Simulation summary

1. transition state of the gas-phase reaction Al(CH3CH(CH3)O)(CH3)2 + cyclo[CH2SiH2CH2SiH2] → Al(CH2SiH2CH2SiH2CH3)(CH3CH(CH3)O)(CH3), singlet path; second reactant: a molecular model of a carbosilane ring of two Si; surface modeled: a low-k organosilicate: ωB97X-D3(BJ) (remark: another of the model's groups binds in the highest saddle, which may lie too low) magnitude of ν_imag 307 cm-1, d(Al–H) of the additional bond between the reactants 2.15 Å, order of the additional aluminum-hydrogen bond between the two reacting species from Mayer analysis 0.12, d(Al–Si) of the additional bond between the reactants 2.56 Å, order of the additional aluminum-silicon bond between the two reacting species from Mayer analysis 0.28, net Hirshfeld charge on the first reactant moiety 0.00 e
2. fluorite-type CoSi2, substitutional Re impurity at the Co site (ReCo): RPBE (remark: not checked against measurements) minimum principal component of the elastic dipole tensor (positive = expansive) 5.4 eV, intermediate eigenvalue of the elastic dipole tensor (positive for lattice expansion) 11.8 eV, largest eigenvalue of the defect force-dipole tensor (positive when the defect expands the lattice) 14.2 eV
3. sapphire (Al2O3), substitutional Sb impurity at the Al site (SbAl), charge -3, spin 1/2, about C1 symmetry, nucleus: O with 3 Al at 1.77 to 1.92 Å and 1 Sb at 2.12 Å, 2.12 Å from the atom with the most spin: HSE06 (remark: this charge is never the stable one) isotropic ¹⁷O HFCC -22.5 MHz, ¹⁷O anisotropic hfi parameter (A∥ − a)/2 -6.72 MHz, e²qQ/h for ¹⁷O -2.16 MHz, electric field gradient asymmetry parameter 0.39, atomic spin population (Voronoi partitioning) 0.050 electrons, site-projected net spin of s character (PAW sphere) 0.003 electrons
4. tetragonal HfO2 (P42/nmc) in which yttrium takes 12.5% of the metal sites by successively filling neighboring metal planes normal to the polar phase's c axis and is compensated by vacancies at 3.12% of the oxygen positions, stress-free, Hf28Y4O62 cell: r²SCAN (remark: not checked against measurements; the tetragonal cell is distorted, and is tetragonal only on average) shortest edge length of the pseudo-cubic unit cell 5.115 Å, intermediate pseudo-cubic cell parameter 5.124 Å, longest pseudocubic lattice parameter 5.156 Å
5. free pair of neutral magnesium and iridium atoms, lowest electronic state found, relative to the separate atoms: scalar-relativistic Hartree-Fock (remark: not checked against measurements; lacks spin-orbit coupling, which matters here) interatomic potential at 0.9 Å 172.9 eV, interatomic potential at 1 Å 109.7 eV, interatomic potential at 1.1 Å 70.16 eV, interatomic potential at 1.2 Å 45.62 eV, interatomic potential at 1.3 Å 30.48 eV, interatomic potential at 1.4 Å 20.70 eV
6. hydroxylated hexagonal La2O3(0001), with 10.0 OH per nm², O atom (in CH3O3S; bonded to S, and to La of the surface; accepting an H bond from O) of the adsorbed product of the step OH* + MeSO3H → O3SMe* + H2O, coverage 0.83 per nm²: r²SCAN ΔSCF on r²SCAN+rVV10 geometries (remark: its lab check passed, but had no case like this; one of several forms of this termination; the surface is metastable, as it has a lower form; the substrate's O line converged slowly; the product may have lower forms) initial-state component of the O 1s binding energy shift with respect to the substrate line 2.43 eV
7. free pair of neutral sodium and phosphorus atoms, lowest electronic state found, head-on collision, by centre-of-mass energy: scalar-relativistic PBE0 (remark: not checked against measurements) r_min at 1000 eV 0.3628 Å, r_min at 3000 eV 0.2231 Å
8. Ru(0001)/S/Ru(0001) sandwich (hcp Ru, 3.5 S atoms per nm²), listed from the bottom up, close-packed rows parallel: r²SCAN (remark: an idealized interface) sulfur net Bader charge per unit area -2.1 e/nm²